First-principles data

- AgIn4AlSe8 [P-42m]: r2SCAN+rVV10 and r2SCAN largest longitudinal e 0.29 C/m², largest longitudinal d 6.8 pC/N, largest shear d 11.9 pC/N, size of hydrostatic d 0.0 pC/N, largest longitudinal g 70.4 mV m/N, largest thickness coupling k2 1.5 %